Si₀.₅Ge₀.₅(100)-(2×1) with one Cl on each dimer atom versus amorphous SiO₂ with 4.1 OH per nm², initial uptake of Si3H8 with no inhibitor, under 10 Pa of precursor
functional: transition-state theory on optB88-vdW//r2SCAN+rVV10 (no better than guessing on published processes)
remark: r2SCAN+rVV10 missed its lab check on sticking probabilities; first steps on ideal surfaces, not a film's selectivity; one patch of a glass that a learned potential made; the limits are for a further step that takes 1 s or no time; the slab has a lower form; this approach missed its lab check on selectivity; uptake on Cl-terminated SiGe may be too low
log10[r_uptake(Cl-terminated SiGe)/r_uptake(SiO₂)] at 400 °C (lower bound): -5.2
log10[r_uptake(Cl-terminated SiGe)/r_uptake(SiO₂)] at 500 °C (lower bound): -4.5
log10[r_uptake(Cl-terminated SiGe)/r_uptake(SiO₂)] at 600 °C (lower bound): -4.0
upper limit of log10 uptake-rate selectivity for Cl-terminated SiGe over SiO₂ at 400 °C: -1.9
upper limit of log10 uptake-rate selectivity for Cl-terminated SiGe over SiO₂ at 500 °C: -1.6
upper limit of log10 uptake-rate selectivity for Cl-terminated SiGe over SiO₂ at 600 °C: -1.4